Simulation summary

Within PBEsol on r²SCAN geometries, solute Cd atoms in TaC [Fm-3m, cubic] (rich limits set by the pure elements or spontaneous vacancies, ignoring other compounds) (remark: the same calculation in r2SCAN missed its lab check) is found to have an equilibrium activation energy for diffusion by the C vacancy mechanism, relative to its most stable site (Ta-rich limit) of 5.32 eV and an equilibrium E_a for C-vacancy-assisted diffusion from the ground-state site, C-rich of 6.61 eV.
Dissolved Pd in WC [P-6m2] (rich limits set by the pure elements or spontaneous vacancies, ignoring other compounds) was studied in r²SCAN (remark: this method missed its lab check; this route is in doubt), where its equilibrium activation energy for diffusion by the C vacancy mechanism, relative to its most stable site (W-rich limit) equals 9.14 eV and its equilibrium E_a for C-vacancy-assisted diffusion from the ground-state site, C-rich equals 10.52 eV.
Solute Zn atoms in ZrC [Fm-3m, cubic] (rich limits set by the pure elements or spontaneous vacancies, ignoring other compounds) was studied in optB86b-vdW on r²SCAN geometries (remark: the same calculation in r2SCAN missed its lab check), where its equilibrium activation energy for diffusion by the C vacancy mechanism, relative to its most stable site (Zr-rich limit) equals 3.18 eV and its equilibrium E_a for C-vacancy-assisted diffusion from the ground-state site, C-rich equals 4.37 eV.